First-principles data

NaZn₂AlS₄ [I-42m] was studied in r²SCAN+rVV10, where its calculated min. direct gap equals 2.98 eV.